DFT results

Within LAK on r2SCAN geometries, an In atom (bonded to 6 O at 2.09 to 2.48 Å) in a-InGaZnO4 at a low density of 4.75 g/cm³ (defect-free, quenched sample 2) (remark: such values missed their lab check, which had only other elements; a learned potential made the glass) is found to have a quadrupole coupling constant C_Q of ¹¹⁵In of -211 MHz.